Calculated properties

Within r2SCAN meta-GGA, MnFeSi2 (P21) is found to have a G of 118 GPa and a Young's modulus E of 294 GPa.
Hf3Cu2Ge3 (#63) was studied in r2SCAN meta-GGA, where its G equals 79 GPa and its Young's modulus E equals 203 GPa.
Within r2SCAN meta-GGA, TiGeO4 (#109) is found to have a K0 of 242 GPa.
Within r²SCAN+rVV10, TaSe3 (#11) is found to have a K0 of 49 GPa.
Li3Mg5PbBi3 (#160) was studied in r2SCAN meta-GGA, where its total magnetic moment per atom equals 0.0 μB/atom.
Within r²SCAN+rVV10, the (001) surface of AgCuAl2Te2Se2 (C2) is found to have a surface energy γ of 0.7 J/m2.
Zr3TiO8 (Fmm2) (no spin) was studied in r2SCAN meta-GGA, where its density ρ equals 5.62 g/cc and its atomization energy per atom equals 7.32 eV per atom.
The (114) surface of Zn2SnSiP4 (I-4) was studied in r²SCAN+rVV10, where its surface energy γ equals 1.1 J/m2.
TaSe4 (#124) was studied in r²SCAN+rVV10, where its G equals 41 GPa and its Young's modulus E equals 100 GPa.
Within r2SCAN meta-GGA, the (010) face of Ga2GeO5 (#62) is found to have a surface energy γ of 0.6 J/m2.
Sc2GeTe4 (#12) was studied in r2SCAN meta-GGA, where its K0 equals 41 GPa.
Within r2SCAN meta-GGA, CuZr15O32 (#1) is found to have an enthalpy of formation of -3.5 eV per atom.
Within r²SCAN+rVV10, Nb2CAs MAX phase is found to have a G of 134 GPa and a Young's modulus E of 333 GPa.
Within HSE06 hybrid DFT, CuGePS (#160) is found to have a theoretical lowest direct bandgap of 0.68 eV and a theoretical band gap with SOC of 0.62 eV.
AgTaWO6 (#146) was studied in HSE06 hybrid DFT, where its theoretical E_gap equals 3.1 eV.
Within r²SCAN+rVV10, the (10-11) surface of Ni2HfSb (P63/mmc) (no spin) is found to have a surface energy γ of 2.1 J/m2.